First-principles data

HSE06 run on InCu3Au4Sn4 (C2/m) finished: calculated electronic band gap = 0.0 eV